According to r²SCAN+D3(BJ), AsSb5 [Cm, monoclinic] (-1.6% (001) biaxial strain) has a distance from As to its farthest first-shell neighbor of 2.698 Å and a strain along the (001) plane normal of 2.150 %.

According to r²SCAN, BiCaSbB2O7 [R3, rhombohedral] has a calculated smallest valence-to-conduction band gap at the same k-point of 3.137 eV.

At the r²SCAN+rVV10 level, C5FeO5 [C2/c] (at 6 GPa) shows a CBM effective mass of 3.29 m₀.

According to r²SCAN, Ti2Ba3O7 [Imm2, orthorhombic] has a V/N of 14.3 Å^3/atom.

At the GGA-PBEsol level, TiMoZrHfO8 [P222, orthorhombic] shows a magnetic moment per atom of 0.17 μ_B/atom.

According to GGA-PBEsol, WOs3 [Pmmn] (remark: without LO-TO splitting) has a top zone-centre optical mode of 198 1/cm.

According to HSE, Rb2Si3Te5 [C2/m, monoclinic] has a calculated smallest valence-to-conduction band gap at the same k-point of 0.479 eV.

According to HSE, URbF6 [R-3, rhombohedral] (remark: doubtful) has a lowest zone-center optical phonon frequency (negative if imaginary) of 43.09 1/cm.

At the r²SCAN level, Al2Mo5C3 [R-3m, rhombohedral] shows a V/N of 12.7 Å^3/atom.

According to vdW-DF-cx, SbCl5 [P21/c, monoclinic] has a hole eff. mass (directional harmonic avg.) of 2.334 m₀.

At the GGA-PBEsol level, quaternary Heusler MnRhCoSn [F-43m] shows a θD from elastic constants of 376.5 K.

According to MS1, Ru3CrLa2P4 [P-4m2, tetragonal] (remark: doubtful) has a V/N of 17.0 Å^3/atom.